the RPA on formation and cohesion (on r2SCAN's orbitals) run on rhombohedral PbZnF6 (space group R-3) finished: cohesive energy by the RPA = 3.21 eV per atom, formation energy by the RPA = -2.16 eV per atom
the RPA on formation and cohesion (on r2SCAN's orbitals) run on rhombohedral BaSn3S4 (space group R-3m) finished: cohesive energy by the RPA = 3.72 eV per atom
the RPA on formation and cohesion (on r2SCAN's orbitals) run on orthorhombic SrCaAl4O8 (space group Imm2) finished: cohesive energy by the RPA = 5.93 eV per atom, formation energy by the RPA = -3.38 eV per atom
the RPA on formation and cohesion (on r2SCAN's orbitals) run on trigonal Hf2N2S (space group P-3m1) finished: cohesive energy by the RPA = 6.85 eV per atom, formation energy by the RPA = -1.85 eV per atom
the RPA on formation and cohesion (on r2SCAN's orbitals) run on H-phase Ti2CS finished: cohesive energy by the RPA = 6.13 eV per atom
the RPA on formation and cohesion (on r2SCAN's orbitals) run on LiIr2Si (space group Fm-3m) finished: cohesive energy by the RPA = 5.76 eV per atom, formation energy by the RPA = -0.66 eV per atom
the RPA on formation and cohesion (on r2SCAN's orbitals) run on Ca2P2S6 (space group P21/c) finished: cohesive energy by the RPA = 3.86 eV per atom, formation energy by the RPA = -1.24 eV per atom
the RPA on formation and cohesion (on r2SCAN's orbitals) run on Ca2Cu6As5 (space group I4/mmm) finished: cohesive energy by the RPA = 3.24 eV per atom